Computed values

crystal	symmetry	case	functional	remark	result
SrIn5	P6/mmm	-	BLYP	doubtful: it includes the strain energy of another functional's geometry	formation energy from the elements -0.19 eV atom⁻¹
AlLa₃S₇Ti	P6₃	Sn_Al defect, substituted fraction x = 1/4	DFT (r2SCAN)	-	substitution energy E_sub 3.00 eV
Co₂FeNi₂	R3̄m	-	SevenNet-l3i5 (machine-learned potential)	-	formation energy from the elements -0.02 eV atom⁻¹
HgTe₇Zn₆	P1	V_Te⁰ defect (site 5 of 7), relative to the pure elements, supercell of 28 atoms	PET-MAD-S 1.6+D3(BJ) (machine-learned potential)	-	defect formation energy 3.59 eV
CaBi2O4	C2/m	(001) surface, 12.2 Å film	hybrid DFT (HSE06)	-	ionization energy 6.27 eV
VZn₈	I4/mmm	-	HISS	-	calculated band-gap energy 0.00 eV
ZrTi2Sn2Se10	C2/m	-	HSE06+D3(BJ)	-	calculated minimum direct energy gap 0.862 eV
CoTi₂	-	(001) slab, thickness ≈ 10 Å, indexed as {100} in the underlying cubic cell, V substituted for the outermost Ti	DFT (PBEsol)	-	mean nearest-neighbor separation 2.503 Å; z_max − z_min of the atomic positions 7.498 Å; distance from a substituent to the closest unsubstituted atom of the slab 2.452 Å
Ag₂AsNaO₄(100)	I4̄2m	slab thickness = 7.4 Å	r²SCAN+D3(BJ)-ATM	-	conduction band minimum below the vacuum level 5.13 eV
Sc9Hf6As2N10	Cm	close pair	BEEF-vdW	-	density of electronic states g(E) within roughly 0.4 eV on either side of the Fermi level 0.343 states/eV per atom
Y8C4Bi	C2/m	(110) surface, 3.5 Å film	hybrid DFT (HSE06)	-	calculated band-gap energy 0.00 eV
La₃Ni₄Si₂(010)	C2/m	slab thickness = 6.0 Å	DFT (r2SCAN)	-	workfunction 3.23 eV
F₆MoZn	C2/m	2D form, 2 ML	HSE03	-	conduction band minimum below the vacuum level 5.70 eV
LaPSY	R3m	-	r²SCAN+D3(BJ)+SOC	-	density of electronic states g(E) within roughly 0.2 eV on either side of the Fermi level 0.334 states/eV per atom; average vF 7.075 10⁵ m/s
Co₅Pd₂	C2/m	-	MGGAC	-	magnetization M 1.43 μB per atom
Au₄SnY	P4/mmm	-	PET-OMat-S (machine-learned potential)	-	volume 21.0 Å3/atom